formula; space group; system; method; remark; result
AlFe2Ti; P4/mmm, No. 123; cadmium-for-aluminum substitution (CdAl), 12.5% Cd; AM05; doubtful: the average over energy may be far from the value at the Fermi level itself, and can even change the other way; spin polarization around the Fermi energy -41.86 %
NiAg2O2; R-3m, No. 166; nitrogen-for-oxygen substitution (NO), 7.14% N; PBEsol; doubtful; "spin polarization around the Fermi energy 13.02 %; cell spin magnetic moment 1.352 μ_B"
RuCa4O6; R-3c, No. 167; -; v2-sregTM; -; "spin polarization around the Fermi energy -92.55 %; maximum site-projected spin moment 1.416 μ_B"
Pd5MnMg4; P4/mmm, No. 123; -; HSE12s; not the ground state; "spin polarization around the Fermi energy 0.69 %; maximum site-projected spin moment 4.558 μ_B"
Co2Pt; I41/amd; (001) surface, 16.4 Å film; N12; doubtful; spin polarization around the Fermi energy -69.27 %
VTi2HfN4; P4mm, No. 99; tin-for-titanium substitution (Sn_Ti) (site 1 of 2), 1 in 8; r2SCAN+D3(BJ)-ATM; -; "spin polarization around the Fermi energy 22.11 %; cell spin magnetic moment 7.74 μ_B; maximum site-projected spin moment 1.683 μ_B"
NiCo2 (001) surface; I41/amd, No. 141; 10.3 Å film; HSE06; doubtful; spin polarization around the Fermi energy -9.03 %
Ru3BiO6; R3, No. 146; iron-for-ruthenium substitution (FeRu) (site 2 of 3), 1 in 9; r2SCAN+rVV10; -; "spin polarization around the Fermi energy -1.16 %; maximum site-projected spin moment 3.837 μ_B"
Fe2YGeP; I4mm, No. 107; neutral iron-on-phosphorus antisite defect (FeP), 25-atom cell; LAK; -; "spin polarization around the Fermi energy -41.34 %; cell spin magnetic moment 25.43 μ_B; maximum site-projected spin moment 2.584 μ_B"
Pt2Cu; -; (0001) film, about 13 Å thick, with Ni for the outermost Pt; r2SCAN; -; "spin polarization around the Fermi energy -25.77 %; maximum site-projected spin moment 0.882 μ_B"
Ni2PdPt2Fe5 (110) surface; P4/mmm, No. 123; 5.6 Å film; HSE06; doubtful; spin polarization around the Fermi energy -31.59 %
OsNiBa2O6; Fm-3m, No. 225; yttrium-for-barium substitution (YBa), 1 in 8; HSE06; -; "spin polarization around the Fermi energy 99.97 %; cell spin magnetic moment 17 μ_B; maximum site-projected spin moment 1.774 μ_B"
Ni2CuGeO6; R3, No. 146; neutral nickel monovacancy (VNi) (site 1 of 2), 40-atom cell; PBEsol; doubtful: the cells may be in different spin or electronic states, so their differences needn't come from the stated change; "spin polarization around the Fermi energy -26.72 %; cell spin magnetic moment 4.627 μ_B"
cubic FeBaO3; Pm-3m, No. 221; -; AM05; doubtful; spin polarization around the Fermi energy -16.73 %
RhCo2Ni; I4/mmm; (100) surface, 3.6 Å film; r2SCAN; -; "spin polarization around the Fermi energy -47.68 %; maximum site-projected spin moment 2.140 μ_B"
Rh4RuV3; Amm2, No. 38; titanium-for-vanadium substitution (Ti_V) (site 1 of 3), 1 in 12; HISS; -; "spin polarization around the Fermi energy 16.26 %; maximum site-projected spin moment 2.355 μ_B"
Ta2Mo2Se5Te3; P3m1; I substituting for Te (site 1 of 3), 1 in 9; HSE06; doubtful; "spin polarization around the Fermi energy -5.01 %; cell spin magnetic moment 2.639 μ_B"
MoNb2SnS8; P3m1, No. 156; neutral sulfur monovacancy (VS) (site 1 of 8), 36-atom cell; r2SCAN+rVV10; -; "spin polarization around the Fermi energy -23.15 %; maximum site-projected spin moment 0.475 μ_B"
In3CuSc12; P4/mmm, No. 123; cadmium-for-indium substitution (CdIn) (site 1 of 2), 1 in 6; PBEsol; doubtful: the average over energy may be far from the value at the Fermi level itself, and can even change the other way; spin polarization around the Fermi energy 15.53 %
Mn2CoAl; P4mm; (110) surface, 4.0 Å film; r2SCAN; doubtful; spin polarization around the Fermi energy -13.95 %
RuTiSrBaO6; F-43m, No. 216; -; r2SCAN; -; "spin polarization around the Fermi energy -97.51 %; shear modulus (VRH average) 104.9 GPa; E_VRH 265.2 GPa; maximum site-projected spin moment 1.249 μ_B; Poisson's ratio from the Hill-averaged bulk and shear moduli 0.265; longitudinal sound speed in the polycrystalline material 7.217 km s⁻¹"
Cu4PdTa; F-43m, No. 216; vanadium-for-tantalum substitution, 1 in 4; HSE06; -; "spin polarization around the Fermi energy 2.42 %; cell spin magnetic moment 2.41 μ_B; maximum site-projected spin moment 2.500 μ_B"
VHf2Ba3O9; P-3m1, No. 164; neutral oxygen monovacancy (v_O) (next to 2 Hf), 30-atom cell; r2SCAN; -; "spin polarization around the Fermi energy 98.31 %; cell spin magnetic moment 4 μ_B; maximum site-projected spin moment 1.378 μ_B"
Fe2BaSi2 (101) surface; I4/mmm, No. 139; 3.8 Å film; r2SCAN; doubtful; spin polarization around the Fermi energy 39.57 %